Calculated properties

Within r²SCAN+D4, Bi₂Ge₃Se₆ (R3m) is found to have an energy of formation of -0.26 eV per atom.

the (0001) Ba₇Ta₆O₂₁ surface (R3̄m) was studied in r2SCAN, where its adsorption energy of whole H2 in r2SCAN equals -0.11 eV.

Hf₂TaOs₄In (P4/mmm) was studied in LDA, where its bulk modulus equals 267 GPa.

Within r2SCAN, the (011) surface of Sc2FeRu2Al (Cmcm) is found to have a work function of 3.54 eV.

Within r2SCAN, LiPtRhO₄ (P4₁22) is found to have a computed least direct gap of 1.63 eV.

Sc₂Ti₃O₉ (C2/c) was studied in r2SCAN, where its energy of formation equals -3.49 eV per atom.

CuPt₇Sn₈Te₈ (P1) was studied in r²SCAN+rVV10, where its bulk modulus equals 101 GPa.

Within r2SCAN, Ag₁₂RhWO₈(PO₄)₂ (F23) is found to have a net moment of 0.16 μB per atom.